[DFT-LDA] TiAs in Fm-3m: cell volume per atom = 16.4 Å³ per atom